Calculated properties

[HSE06] monoclinic gallia, V_Ga–S_O center (remark: S_O–v_Ga(+3) can rearrange into a lower defect; S_O–v_Ga can rearrange into a lower defect): net magnetic moment of the defect with charge +3 = 0 μB
[r²SCAN with HSE06 band edges] Ba2AgSi3 (Fddd), In on Si's site, site 32h at 0.11 0.3 0.88: trap level E_t − E_v (0/-1) = 0.06 eV, trap depth E_c − E_t (0/-1) = 0.11 eV
[HSE06] Sn2OF5(100) (C2/m), top layer F, then F and F, from the bulk band edges: EA = 5.8 eV
[r²SCAN] MnSc2S4(110) (Fd-3m), top layer half a plane of S, then half a plane of Sc, half a plane of S and MnScS2, from the bulk band edges: IP = 6.2 eV
[r²SCAN] Ru2Pt3(10-11) (R-3m), top layer Pt, then Ru, Pt and Ru: Pt surface-atom displacement along the outward normal, referenced to the slab center = -0.21 angstrom
[HSE06] rutile (titania), V_Ti–V_O center (remark: sensitive to the host's soft mode; the host may rearrange around v_O–v_Ti(+2); a lower state of v_O–v_Ti(+2) may be missing; the host may rearrange around v_O–v_Ti(+1)): trap level E_t − E_v (+2/+1) = 0.26 eV, trap depth E_c − E_t (+2/+1) = 3.12 eV
[r²SCAN with HSE06 band edges] Ca2Ti3O8 (C2/m), Ti vacancy, site 4h at 0 0.27 0.5: number of unpaired electrons (q = +4) = 2, number of unpaired electrons (q = +3) = 1, number of unpaired electrons (q = +2) = 0.00, number of unpaired electrons (q = -1) = 1, number of unpaired electrons (q = -2) = 0.00, number of unpaired electrons (q = -4) = 0.00
[r²SCAN with HSE06 band edges] BaZnPF (P4/nmm), C_P defect (remark: further charges may be stable): number of unpaired electrons (q = 0) = 1, number of unpaired electrons (q = -1) = 0.00
[r²SCAN] VFe2B4 (Immm), (112) surface, ending in B over FeB: γ_surf = 2.3 J m-2
[r²SCAN+rVV10] Tl2Sn2S3 (C2/c), (110) surface, ending in Tl over S: Tl surface-atom displacement along the outward normal, referenced to the slab center = -0.40 angstrom
[r²SCAN] YRu4P12(100) (Im-3), top layer YP4, then 4 P: E_vac − E_F = 4.7 eV
[r²SCAN] Mo1.476Nb0.524C (P-31m), random solid solution: energy of mixing = -24.8 meV/atom, solid-solution interaction parameter W = -0.192 eV per shared site, ρ_calc = 8.74 g cm⁻³, excess volume relative to Vegard's law = -0.3 %
[r²SCAN with HSE06 band edges] CaB4S7 (Pmn21), S_i defect: number of unpaired electrons (q = +2) = 0.00, number of unpaired electrons (q = +1) = 1, number of unpaired electrons (q = 0) = 0.00, number of unpaired electrons (q = -2) = 0.00
[HSE06] ScO2 (C2/m), Cl on O's site, site 4i at 0.4 0 0.55 (remark: further charges may be stable): trap level E_t − E_v (+1/-1) = 2.87 eV, trap depth E_c − E_t (+1/-1) = 2.44 eV
[r²SCAN with HSE06 band edges] InAl3P4 (P-43m), P_i defect (remark: further charges may be stable): trap level E_t − E_v (+3/+1) = 0.02 eV, trap depth E_c − E_t (+3/+1) = 2.39 eV, trap level E_t − E_v (+1/-1) = 1.57 eV, trap depth E_c − E_t (+1/-1) = 0.84 eV
[r²SCAN with HSE06 band edges] K2NiF4-type calcium orthogermanate, Ge_Ca defect, Δμ at the growth limit of lowest defect ΔH_f: formation energy at the VBM for charge state +1 = 0.63 eV, formation energy at the VBM for charge state 0 = 2.33 eV